Computed values

r2SCAN gives the (011) surface of IrIn3 in Pnma (ending in In over In and Ir) a change in distance of the outermost In atoms from the slab midplane on relaxation of 0.00 Å. r2SCAN gives the (100) surface plane of Ag2HgSiSe2S2 in No. 5 (top layer half a plane of Ag, then Se) a change in distance of the outermost Ag atoms from the slab midplane on relaxation of -1.15 Å.